DFT results

formula & observed & functional & remark & result \\
\hline
HfH₂(101)/TeO₂(101) & - & r2SCAN+rVV10 & this method failed a lab check: work of separation & W_sep 3.70 J m-2 \\
Na(110)/Dy₂O₃(110) & - & r2SCAN+rVV10 & this method failed a lab check: work of separation & W_sep 0.74 J m-2 \\
Sc₂O₃(110)/Ca₃SnO(110) & - & r2SCAN+rVV10 & - & W_sep 1.21 J m-2; smallest cross-interface atomic separation 2.19 Å; interface dipole potential step ΔV -0.22 eV \\
Pt₃Si(101̄)/MoO₃(100) & - & r2SCAN+rVV10 & this method failed a lab check: work of separation & W_sep 0.91 J m-2 \\
Mg(0001) on B-ended Ta2B(001) (CuAl2 structure) & - & r2SCAN+rVV10 & - & W_sep 2.45 J m-2; work of adhesion (lesser of the work of separation and twice the metal surface energy) 1.33 J m-2; wetting angle θ 0 °; interface distance d_int 1.68 Å \\
Bi₂Se₃(0001)/RbLuS₂(0001) & - & r2SCAN+rVV10 & - & W_sep 0.32 J m-2; smallest cross-interface atomic separation 3.62 Å; interface dipole potential step ΔV 2.76 eV \\
triclinic HfZrO₄(110) [baddeleyite (110)]/MgF₂(101) & - & r2SCAN+rVV10 & - & W_sep 0.85 J m-2; smallest cross-interface atomic separation 2.10 Å; interface dipole potential step ΔV -0.97 eV \\
film of Ga(010) on Al₂O₃(011̄2) (corundum structure) & Ga on Al2O3: work of adhesion = 0.345 J/m² (liquid metal, at metal's melting point) & r2SCAN+rVV10 & this method failed a lab check: a work of adhesion's change between two substrates & W_sep 0.85 J m-2; work of adhesion (lesser of the work of separation and twice the metal surface energy) 0.85 J m-2; wetting angle θ 111 ° \\
P63mc CdS(10-10) on P-3m1 CaZn2P2(0001) & - & r2SCAN+rVV10 & - & W_sep 0.93 J m-2; smallest cross-interface atomic separation 2.32 Å; interface dipole potential step ΔV 0.75 eV \\
film of Rh(111) on BN(110) (zinc blende structure) & - & r2SCAN+rVV10 & this method failed its lab check & W_sep 2.00 J m-2; work of adhesion (lesser of the work of separation and twice the metal surface energy) 2.00 J m-2; wetting angle θ 105 ° \\
PbSe(111)/Ag₅SbS₄(010) & - & r2SCAN+rVV10 & - & W_sep 0.32 J m-2; smallest cross-interface atomic separation 3.03 Å; interface dipole potential step ΔV -0.64 eV \\
triclinic HfZrO₄(001) [baddeleyite (001)]/CsCuO(100) & - & r2SCAN+rVV10 & - & W_sep 1.14 J m-2; smallest cross-interface atomic separation 2.10 Å; interface dipole potential step ΔV 2.71 eV \\